DFT results

B2GP-PLYP-D3(BJ)//ωB97X-D3(BJ) predicts that the gas-phase dissociative ionization e⁻ + Pt(CO)2(NCMe) → Pt(CO)(NCMe) + CO⁺ + 2 e⁻ (NCMe: acetonitrile) (remark: not checked against measurements) has a thermochemical threshold Eth(0 K) of 14.71 eV.
ωB97M-V/C-PCM//B3LYP-D4 with no outer waters gives the aqueous equilibrium [Pt(SO4)(H2O)3] + SO4²⁻ ⇌ [Pt(SO4)2(H2O)2]²⁻ + H2O (ligand, in any protonation state: sulfate) (remark: the same calculation in ωB97M-V/SMD missed its lab check) a log₁₀ K_bind (25 °C) of 16.4.
rev-vdW-DF2 predicts that the reaction MoH2Cp2* + O* → MoH2(cyclo[CCHCHCHCH])(Cp)* + OH* on Mo(110) (remark: this method puts whole depositions too far uphill; an adsorbate's ring lies on the surface, and has nearly left its metal) has a reaction energy at infinite separation of the adsorbed species of 0.38 eV.
rev-vdW-DF2 predicts that the transition state for diffusion of C into the TiN(100) surface (1.4 C/nm², most stable surface site ↔ most stable subsurface site within the top 2.15 Å) has a C vibrational frequency (lower of two transverse modes, frozen lattice) of 220 1/cm and a vibrational wavenumber of C in the frozen host (upper of two modes normal to the path) of 1080 1/cm.
HSE06-D3(BJ)//r²SCAN+rVV10 predicts that the etch step (*Ge)(*GeCl)(*Si)SiCl + H(g) → Si-H-Ge, with the radical bridging the two atoms whose bond has parted (H• breaking the Si-Ge back bond, from the Si side) on Si0.5Ge0.5(100)-(2×1) slab with every dimer atom bonded to a single Cl (1.22 nm² surface cell) (remark: not checked against measurements; one random arrangement of the alloy; the product isn't quite the equation's) has a reaction energy from the separated reactants to the product, at the best site found of -0.86 eV.
optB88-vdW//rev-vdW-DF2 predicts that the reaction Ni(tmeda)Cl* → NiCl* + tmeda* on Ni(111) (tmeda: tetramethylethylenediamine) (remark: the same calculation in rev-vdW-DF2 missed its lab check; only an estimate, as no saddle converged) has an ETS − EIS, with the adsorbed reactant as initial state of 1.30 eV.
r²SCAN on HSE06 geometries gives Ga at the In position complexed with Mo at the In position in c-indium(III) oxide (charge +1, spin 1, on the In site with 6 O at a mean 2.18 Å and the In site with 6 O at a mean 2.19 Å, about C1 symmetry, nucleus: O with 1 Mo at 2.00 Å, 1 Ga at 2.24 Å and 2 In at 2.24 to 2.27 Å, 2.0 Å from the atom with the most spin) (remark: the sign means little, as η is near 1) a nuclear quadrupole coupling constant of ¹⁷O of 2.60 MHz.
rev-vdW-DF2 gives Nb substituted for a single top-layer Si atom at the Mo/Si-terminated (110) face of the tetragonal phase of MoSi2 a height h of Nb above the top atoms of the bare surface of 0.20 Å, an off-center displacement of Nb of 0.21 Å, a shortest Nb–Si distance of 2.60 Å, a shortest Nb–Mo distance of 2.69 Å, a net Bader charge of Nb of 0.78 e and a maximum host-atom displacement of 0.12 Å.
DFT-r2SCAN gives near-interface V_O in a HfO2/SiO2/Si(001) heterostructure (second SiO2/HfO2 interface (3), 0.8 Å into the amorphous SiO2, mixed site with 2 Hf and 1 Si bonds) (remark: one site in one model; shallow levels aren't counted; the defect moves or rebonds away from this site) a Fermi-level-independent charge state within the band gap of Si of 0.00 e.
RPBE//r²SCAN+rVV10 gives the ligand transfer F* + SiCl3(CH3) → Cl* + SiFCl2(CH3), which hands Cl to a top Zn atom (originally bonded to 5 F) on ZnF2 (110) surface (1.65 nm² surface cell) (remark: not checked against measurements) an E(most strongly bound state found) − E(separated reactants) of -0.44 eV and a reaction energy from the most strongly bound state found to the separated products of -0.09 eV.
DFT-r2SCAN predicts that a Ga atom (neighbours O at 1.86, 1.95, 1.97 and 2.09 Å; H at 1.65 Å; nearest metal Ga at 2.95 Å; 1.65 Å from the defect) at an O vacancy holding one H (charge +1; as H on metal; the missing O was bonded to 3 Ga; nearest metals Ga at 1.9 Å, Ga at 2.1 Å, Ga at 2.1 Å, Ga at 3.0 Å and Ga at 3.2 Å) in Ga2O3 in the amorphous phase (remark: not checked against measurements; a learned potential made the glass; without the cell's charged background, about 0.2 eV higher per unit of positive charge; with the core hole its sign may differ) has an initial-state contribution to the Ga 1s binding energy shift from the average over Ga atoms in the defect-free film of 0.13 eV and a Ga 1s binding energy shift in the initial-state approximation, relative to the same atom without the defect of 0.29 eV.
DFT-HSE06 predicts that Fe in an interstitial position in sinoite (disilicon dinitride oxide) (at the energy minimum of the migration path) (remark: the supercell may bias an open shell's anisotropy; not checked against measurements) has a P_min (q = +2, EF at VBM), lowest principal value of the elastic dipole tensor Pij (P > 0 for expansion) of -11.6 eV, a middle of the three eigenvalues of the elastic dipole P, charge state q = +2, Fermi level pinned at the VBM, P > 0 for expansion of -10.0 eV and a largest principal elastic dipole component, q = +2, Fermi level referenced to and set at the VBM (positive sign for lattice dilation) of -7.2 eV.
DFT-r2SCAN predicts that Ni at the P position in molybdenum phosphide (MoP) (space group #187) (Δμi ≤ 0 and vacancy E_f ≥ 0 as the only bounds on the rich limits, no limits from other compounds) (remark: not checked against measurements) has a solution energy of Ni under Mo-rich conditions, relative to bulk Ni of 1.29 eV and a solution energy of Ni under P-rich conditions, relative to bulk Ni of 2.70 eV.
r²SCAN + T-matrix and Boltzmann transport gives La at the C position in 4H-silicon carbide (4H, C(h) site, q = +3, La off-site after relaxation, no phonon-carrier scattering, n_def = 1e20 cm⁻³) (remark: this method missed its lab check on dopants that give free carriers; the defect's scattering is probably a little low) an average phonon-defect scattering rate at 2 THz of 6.3 ns⁻¹, an average phonon-defect scattering rate at 3 THz of 590 ns⁻¹, an average phonon-defect scattering rate at 4 THz of 270 ns⁻¹, an average phonon-defect scattering rate at 6 THz of 120 ns⁻¹, an average phonon-defect scattering rate at 8 THz of 230 ns⁻¹ and an average phonon-defect scattering rate at 12 THz of 200 ns⁻¹.
rev-vdW-DF2 predicts that CH2 on Ru(0001) precovered with C8H12 (1,5-cyclooctadiene) at 1.3 per nm² (1.59 nm² cell, cod: 1,5-cyclooctadiene) has a shortest C–Ru bond length between adsorbate and surface of 2.07 Å, a shortest H–Ru bond length between adsorbate and surface of 1.81 Å and a maximum C-H bond length within the adsorbate of 1.22 Å.
rev-vdW-DF2 gives solid PbZn(hfac)4 (molecular crystal, P21/c, Z = 8 (primitive cell), ordered model of the disordered structure) (remark: the crystal wasn't fully relaxed) a ρ_calc of 2.464 g/cm3 and a lattice constant along the unique axis of 14.578 Å.